According to ωB97M-V//ωB97X-D3(BJ), gaseous Sn(nBu)Cl2⁺ (cation of: butyldichlorotin) has a multiplicity of the most stable spin state of 1.
According to ωB97M-V//ωB97X-D3(BJ), gaseous TaH2F⁺ (cation of: fluorodihydridotantalum) has a multiplicity of the most stable spin state of 2.
At the ωB97M-V//ωB97X-D3(BJ) level, gaseous Fe(CO)4(NH3)⁺ (cation of: amminetetracarbonyliron) shows a multiplicity of the most stable spin state of 2.
At the ωB97M-V//PBE0-D3(BJ) level, gaseous Co(dmp)2 (dmp: 3-dimethylaminopropyl) (remark: a ground state's spin is unsure) shows a multiplicity (2S + 1) of the ground state of 2.